First-principles data

With HSE06 ΔSCF on r²SCAN geometries, we obtain for P on N's site next to interstitial Be in wurtzite GaN in P63mc (charge +2, atom: P with 4 Ga at 2.20 to 2.23 Å, part of the defect) (remark: such values missed their lab check, which had only other elements) a P 2p core-level binding energy shift relative to substitutional P on the Ga site in charge state +2 of -5.45 eV.